Calculated properties

Within LDA against the same mixture, Hf3Os3BeSi2 (P-62m, no. 189) (compare: mixture) is found to have a formation energy with respect to competing phases (LDA) of -50 meV atom⁻¹. Cs2Li5Zn2Cl11 (R3, no. 146) (compare: mixture) was studied in LDA against the same mixture, where its formation energy with respect to competing phases (LDA) equals 48 meV atom⁻¹. Na2LiScO2(N3)2 (C2/m, no. 12) (compare: mixture) was studied in LDA against the same mixture, where its formation energy with respect to competing phases (LDA) equals 12 meV atom⁻¹. Within LDA against the same mixture, Ta7Ni7B2P5 (Amm2, no. 38) (compare: mixture) is found to have a formation energy with respect to competing phases (LDA) of 24 meV atom⁻¹. Within LDA against the same mixture, TlLu(PO4)2 (C2/m, no. 12) (compare: mixture) is found to have a formation energy with respect to competing phases (LDA) of 58 meV atom⁻¹. Within LDA against the same mixture, PmMg14SnBi9 (P-1, no. 2) (compare: mixture) is found to have a formation energy with respect to competing phases (LDA) of 45 meV atom⁻¹.